CoMn2F6 (space group P-1) by r²SCAN+U => largest atomic moment 4.23 μB, magnetisation 0.72 T, lead of parallel spins over the best other order -18 meV per magnetic atom
NiCoF6 (space group P-1) by r²SCAN+U => largest atomic moment 3.05 μB, magnetisation 0.00 T, lead of parallel spins over the best other order -51 meV per magnetic atom
VTcCl6 (space group P31c) by r²SCAN+rVV10 => largest atomic moment 2.02 μB, magnetisation 0.00 T, lead of parallel spins over the best other order -95 meV per magnetic atom
LaVI6 (space group R3) by r²SCAN+rVV10 => largest atomic moment 1.97 μB, magnetisation 0.07 T, lead of parallel spins over the best other order 2 meV per magnetic atom